Calculated properties

Within DFT-PBEsol, the twin boundary on the (311) plane in C11b MoSi2 (remark: not checked against measurements) is found to have an ideal work of separation of 3.21 J/m².

Within DFT-r2SCAN, the Σ15 (5-12)[11-2] symmetric tilt grain boundary in fcc Ir (remark: not checked against measurements) is found to have an ideal work of separation of 4.63 J/m².